Computed values

t-phase HfO2 (P42/nmc) doped with 3.12% Y (cation-site basis) and 1.56% F (anion-site basis) (cell and ions relaxed to zero stress, single Hf31YO63F SQS cell) was studied in PBEsol (remark: the same calculation in r2SCAN+rVV10 missed its lab check; linear only in small fields; functionals disagree widely), where its ε_r^S (static, mean) equals 135.7, its smallest principal component of the clamped static dielectric tensor equals 18.6, its ε_2^S (static, ε_1^S ≤ ε_2^S ≤ ε_3^S, principal values) equals 124.2 and its greatest principal value of the static relative permittivity tensor at zero strain change equals 264.4.
The band of the Mo-C stretch of CH3 bonded to Mo and Si (mixed with the skeletal bend at Si bonded to three C and three Mo; symmetric Mo-Si stretch of Si bonded to three C and three Mo; one mode per cell) at the reacting site before the step Cl* + SiMe3* → SiMe3Cl (earlier: SiMe3Cl dissociates at its bond to Cl) on clean (110) surface of molybdenum (cell area 1.1 nm²) was studied in r2SCAN+rVV10 (remark: such values missed their lab check in r2SCAN+rVV10), where its harm. freq. equals 337 1/cm and its ω_harm (D in place of H) equals 294 1/cm.
one Cl atom replacing one O atom in a-Ga2O3 (averaged over sites) was studied in r²SCAN (remark: a learned potential made the glass; not checked against measurements), where its (+/−) transition level below the conduction band equals -0.24 eV.
A Cu dopant on a Zn site in sphalerite (ZnS) was studied in r²SCAN, where its r_min(Cu–S), charge state q = 0 equals 2.31 Å and its Δr(Cu) from the lattice site, q = 0 equals 0.01 Å.